monoclinic Fe<sub>9</sub>Ge [C2/m, #12], pressurized to 20 GPa / DFT (r2SCAN) / d<sub>max</sub> from Fe to its first coordination shell: 2.876 Å / relative change in volume ΔV/V<sub>0</sub>: -8.632 %